DFT results

r²SCAN run on YCu2AlGe (I4mm) finished: elastic constant (C11) = 182 GPa, elastic constant (C12) = 47.5 GPa, elastic constant (C13) = 82.0 GPa, elastic constant (C33) = 159 GPa, elastic constant (C44) = 53.3 GPa, elastic constant (C66) = 50.9 GPa
r²SCAN run on Mg5Ag4Sn (P4/mmm) finished: elastic constant (C11) = 80.7 GPa, elastic constant (C12) = 55.9 GPa, elastic constant (C13) = 58.1 GPa, elastic constant (C33) = 69.5 GPa, elastic constant (C44) = 27.2 GPa, elastic constant (C66) = 43.0 GPa
r²SCAN run on EuCrO4(OH) (P21/c) finished: elastic constant (C46) = -3.4 GPa
r²SCAN+rVV10 run on SrAgScTe3 (Cmcm) finished: elastic constant (C11) = 87.4 GPa, elastic constant (C12) = 32.5 GPa, elastic constant (C13) = 24.4 GPa, elastic constant (C22) = 69.4 GPa, elastic constant (C23) = 25.8 GPa, elastic constant (C33) = 79.9 GPa